Calculated properties

We ran r2SCAN, with a core hole on CsScTe2 [R-3m, No. 166] (element: Sc) and found that its average Sc 2p3/2 binding energy (core-hole method) is 399.95 eV and its range of Sc 2p3/2 core-level binding energies across sites is 0.00 eV. When MoTe2 (molybdenum ditelluride) [R32, No. 155] is calculated with r2SCAN+D4, the D_calc is 7.15 g/cm³ and the signed distance to the hull of all other phases (positive above) is 17 meV atom⁻¹. In the lab, MoTe2 (P63/mmc) shows a density of 7780 kg/m³.